A nitrogen vacancy in sinoite (Si2N2O) (net spin 1 μB at charge 0 and 0 μB at charge -1) was studied in HISS (remark: the same atoms are lower as another defect; this method missed its lab check), where its E(1-/0) - E_VBM equals 4.20 eV and its E_CBM - E(1-/0) equals 3.23 eV.

rock-salt BiSc (r2SCAN structure) was studied in r2SCAN + Boltzmann transport with a constant mean free path (remark: this method missed its lab check; without dispersion, so weakly bound layers or chains may lie too far apart; the mean Hall coefficient's sign depends on the scattering that is assumed; the bands' parts of the mean Hall coefficient nearly cancel, so unequal scattering could change even its sign), where its initial slope dρ_H/dB of the ordinary Hall resistivity at 295 K (negative if electron-like) equals -6.40 ×10⁻¹⁰ m³/C.

The band of the bend of GeH bonded to three Si (2 modes per cell) at the reacting site before the step BH3(g) + H* → BH2* + H2(g) (at a surface Ge atom next to Si) on H-passivated Si(001)-2×1 (2.4 nm² cell) was studied in r2SCAN+rVV10, where its intensity-weighted centroid of the harmonic frequencies equals 565 cm⁻¹ and its harmonic wavenumber after deuteration (H → D) equals 403 cm⁻¹.

Within r2SCAN, one hydrogen atom at an oxygen vacancy site in amorphous InGaZnO4 with a low density of 4.75 g/cm³ (remark: a learned potential made the glass; not checked against measurements; leaves out levels buried in the valence band; some of its traps are shallow in r2SCAN, and may ionise in a larger cell) is found to have a SD over sites of the filled KS defect level, q = -1 of 0.33 eV.

Within r2SCAN, a Zn atom (bonded to 4 O; 3.22 Å from the defect) at interstitial H (charge +1; as a hydroxyl; nearest metals Ga at 2.4 Å, Zn at 2.5 Å, Zn at 2.6 Å, Zn at 2.8 Å and Ga at 2.9 Å) in amorphous multicomponent oxide with In, Ga and Zn cations in a mole ratio of 1:1:2 (remark: not checked against measurements; a learned potential made the glass; without the cell's charged background, about 0.2 eV higher per unit of positive charge; with the core hole its sign may differ) is found to have a Zn 1s binding energy shift in the initial-state approximation, relative to the Zn mean in the pristine film of 0.33 eV and an initial-state ΔBE(Zn 1s) vs. the same atom without the defect of 0.09 eV.

Within LDA on r2SCAN+rVV10 geometries, an unsupported w-ZnO(0001) film (P6_3mc, 3 cation layers) (2×2 cell, with 2 × (F⁻ added on the positive face and H⁺ added on the negative face) per 36 Å² cell) (remark: not checked against measurements; sensitive to the arrangement of H) is found to have a vacuum level (VL) offset of the +P face with respect to the −P face of 1.90 eV.

Within transition-state theory on rev-vdW-DF2//r2SCAN+rVV10, GaCl3 adsorbed on a-Al2O3 (7.2 OH/nm²) (1.11 nm² cell) (remark: not checked against measurements; includes a surface proton's move; one patch of a glass that a learned potential made; the slab has a lower form) is found to have an Ea(molecular desorption, 250 °C) in the Arrhenius rate law of 1.72 eV, a common logarithm of k_des in s⁻¹ for the molecularly adsorbed species leaving intact at 150 °C of -3.3, a common logarithm of k_des in s⁻¹ for the molecularly adsorbed species leaving intact at 250 °C of 0.7, a common logarithm of k_des in s⁻¹ for the molecularly adsorbed species leaving intact at 350 °C of 3.3 and a common logarithm of k_des in s⁻¹ for the molecularly adsorbed species leaving intact at 450 °C of 5.2.

A Mo atom (bonded to 5 Cl) of intact adsorbed MoCl5 on Mo(110), with half a layer of O in threefold hollows (2×1) (coverage 0.89 per nm²) was studied in r2SCAN+rVV10 (remark: partly dissociated, with a bond stretched by over 18%; at best metastable, as a reacted form is lower), where its shortest Mo–Cl bond equals 2.23 Å, its longest Mo–Cl bond length equals 2.66 Å and its height h above the top non-H atom of the adsorbate-free slab equals 3.0 Å.